Calculated properties

At the r2SCAN meta-GGA level, Ni3CoSi4 (Pm) shows a K0 of 190 GPa.

At the r2SCAN+rVV10 level, In3BiTe6 (P3m1) shows a V/N of 34.4 Å³ per atom.

At the vdW-DF-cx level, palladium(II) disulfate (PdS2O7) (P63/m) shows an E_form of -1.01 eV per atom.

According to r2SCAN+U, FeCo2SbO6 (R3) has a G of 70 GPa and an E-modulus of 185 GPa.

According to r2SCAN+rVV10, GeS2 (Pca21) has a net magnetization of 0.00 Bohr magnetons per atom.

At the r2SCAN+U level, MoNiMgLiO4 (I-4m2) shows a net magnetization of 0.00 Bohr magnetons per atom.

According to r2SCAN meta-GGA, PtY2O5 (C2/m) has a V/N of 13.0 Å³ per atom.

At the r2SCAN meta-GGA level, aluminum orthophosphate (AlPO4) (Imm2) shows an E_form of -2.67 eV per atom. In experiments on AlPO4 (phase not stated), the formation enthalpy is -1733 kJ/mol (298 K).

According to r2SCAN meta-GGA, SrCaSc2O5 (P21/m) has an E_form of -3.51 eV per atom.

At the r2SCAN+rVV10 level, Pb3O2 (Pbcm) shows a V/N of 21.5 Å³ per atom.

At the r2SCAN meta-GGA level, OsNaCs2O6 (P1) shows an E_form of -1.43 eV per atom.

At the r2SCAN meta-GGA level, HfZr3C2 (Pmn21) shows a calculated density of 7.75 g cm⁻³, a signed distance to the hull of all other phases (positive above) of 60 meV per atom, a cohesive energy per atom of 7.14 eV per atom and a total DOS at the Fermi energy of 0.68 per eV per atom.

According to r2SCAN+rVV10, Hf3P4 (Pm) has an E_form of -1.21 eV per atom.

According to PBEsol+DMFT at 600 K with a fixed double counting, paramagnetic, Cu4TeSe5 (Pmmn) has a charge gap of the paramagnetic DMFT solution of 0.0 eV and a DMFT quasiparticle mass enhancement m*/mb of 1.00.

According to r2SCAN+rVV10, Tc2BiNaO6 (Pmn21) has a net magnetization of 0.00 Bohr magnetons per atom.

According to r2SCAN+rVV10, Bi2VLu (Cmcm) has a calculated density of 10.11 g cm⁻³, a signed distance to the hull of all other phases (positive above) of 65 meV per atom, a cohesive energy per atom of 4.07 eV per atom and a total DOS at the Fermi energy of 0.38 per eV per atom.